monoclinic BaAg2GeSe2S2 (C2); r2SCAN+rVV10; rms atomic displacement of silver per Cartesian direction at 298 K 0.171 Å; rms atomic displacement of barium per Cartesian direction at 298 K 0.116 Å; rms atomic displacement of germanium per Cartesian direction at 298 K 0.101 Å; rms atomic displacement of selenium per Cartesian direction at 298 K 0.115 Å; rms atomic displacement of sulfur per Cartesian direction at 298 K 0.116 Å
monoclinic Cu2ZrSeS2 (C2/m); r2SCAN + spin-orbit coupling (remark: The undoped crystal's own electrons and holes change the coefficient by 10 μV/K or more up to 10¹⁸ per cm³ at 600 K and up to 10¹⁹ at 900 K, and the second set's often at heavier doping and lower temperature too. Those values hang on the gap, and on giving electrons and holes the same relaxation time. r2SCAN usually makes a gap too narrow. HSE06 gives these bands a gap of 1.23 eV); intrinsic Seebeck coefficient along the least conductive principal axis at 300 K 405 uV/K
Pd(SO4)2 (C2/m), at 600 K; r2SCAN+rVV10; frequency ω at which the normalized cumulative κ_L of 100 nm grains reaches 90% 356 cm⁻¹
PdSi3P2 (P1); HSE06 + spin-orbit coupling; undoped Seebeck coefficient along the second-best conducting direction at 900 K 82 uV/K